Simulation summary

We ran hybrid DFT (HSE06) on Hf0.75Zr0.25O2 (polar orthorhombic Pca2₁) doped with Ca on 6.25% of the cation sublattice and charge-balanced by vacancies on 3.12% of O sites (stress-free, one Hf23Zr7Ca2O62 SQS, monodomain, 1 = long axis, 3 = polarization direction with fluorite as the nonpolar reference) (remark: not checked against measurements) and found that its elastic constant C44 is 88 GPa, its elastic constant C55 is 74 GPa and its elastic constant C66 is 108 GPa.

When Pca2₁ ZrO2:C (1.56% anion-site substitution, 1.56% of O sites vacant for charge compensation) (zero stress, Zr32CO62 supercell, single domain, axis 1 ∥ long axis, axis 3 ∥ P (fluorite reference)) is calculated with DFT (LDA) (remark: not checked against measurements), the elastic constant C44 is 77 GPa, the elastic constant C55 is 80 GPa and the elastic constant C66 is 111 GPa.

When polar orthorhombic (Pca2_1) HfO2, Sr on 3.12% of cation sites, compensating O vacancies on 1.56% of O sites, uncompensated O vacancies on 1.56% of O sites (stress-free, one Hf31SrO62 SQS, monodomain, 1 = long axis, 3 = polarization direction with fluorite as the nonpolar reference) is calculated with DFT (PBEsol) (remark: not checked against measurements), the elastic constant C44 is 86 GPa, the elastic constant C55 is 83 GPa and the elastic constant C66 is 117 GPa.

We ran DFT (LDA) on polar orthorhombic (Pca21) HfO2 with Se on 1.56% of the anion sites (stress-free, Hf32O63Se cell, single domain, axis 1 the long one and 3 along the polarization as counted from fluorite) (remark: not checked against measurements) and found that its elastic constant C44 is 91 GPa, its elastic constant C55 is 99 GPa and its elastic constant C66 is 138 GPa.